Computed values

evGW0@r²SCAN run on ordered MgS0.5Te0.5 (No. 156) finished: calculated smallest valence-to-conduction band gap at the same k-point = 3.266 eV
vdW-DF run on CaPdO3 (No. 12) finished: calculated smallest valence-to-conduction band gap at the same k-point = 1.337 eV